We ran DFT (LDA) on Cu2Ga6As3PTe4 in Fmm2 (remark: doubtful: it includes the strain energy of another functional's geometry) and found that its energy of mixing from CuGa3As2Te2 and CuGa3P2Te2 in the P-4m2 structure is 1.242 meV/atom.